DFT results

At the DFT-LDA level, the (11-20) surface of Zn3S2Se (space group R3m) (7.7 Å film) (remark: doubtful: it includes the strain energy of another functional's geometry) shows a surface energy γ of 0.63 J/m².